DFT results

| Formula | Space group | System | Theory | Remark | Substitutional energy [eV] |
|---|---|---|---|---|---|
| AlCoGe | P4/nmm, tetragonal | lead substituting for germanium, 1 of 8 replaced | HSE06 | - | 1.4 |
| Ga4PtIr3 | P4/mmm, tetragonal | mercury substituting for gallium (14-fold site), 1 of 16 replaced | r²SCAN+SOC | doubtful: it includes the strain energy of another functional's geometry | 2.2 |
| hexagonal MnLiBO3 | - | palladium substituting for lithium, 1 of 6 replaced | BEEF-vdW | not the ground state | 4.8 |
| Al3Cu8Ni | C2, monoclinic | lithium substituting for copper (site 5 of 5), 1 of 32 replaced | r²SCAN+SOC | doubtful: it includes the strain energy of another functional's geometry | 0.1 |
| PtPd3Ge2 | C2/c, monoclinic | silicon substituting for germanium, 1 of 8 replaced | r2SCAN | - | -0.5 |
| Al2AgLiS4 | I-4, tetragonal | antimony substituting for sulfur, 1 of 16 replaced | r2SCAN | - | 3.4 |
| Ni2HfSi2 | I4/mmm, tetragonal | gallium substituting for nickel, 1 of 10 replaced | HSE06 | - | 1.4 |
| YFrO2 | P63/mmc, hexagonal | nitrogen substituting for oxygen, 1 of 16 replaced | HSE06 | doubtful: it includes the strain energy of another functional's geometry | 5.5 |
| Ag2BeGeSe4 | I-4, tetragonal | arsenic substituting for selenium, 1 of 16 replaced | PET-OMat-S (machine-learned potential) | - | 1.2 |
| Mo6Nb5Ta | C2/m, monoclinic | hafnium substituting for niobium (site 3 of 3), 1 of 10 replaced | HSE06 | doubtful: it includes the strain energy of another functional's geometry | 0.6 |
| ordered Hf0.5Zr1.5CN | Pmm2, orthorhombic | titanium substituting for zirconium (site 3 of 3), 1 of 12 replaced | r²SCAN+SOC | doubtful: it includes the strain energy of another functional's geometry | 0.4 |
| Si8C7Ge | Amm2, orthorhombic | boron substituting for carbon (site 1 of 4), 1 of 14 replaced | HSE06 | doubtful: it includes the strain energy of another functional's geometry | 1.4 |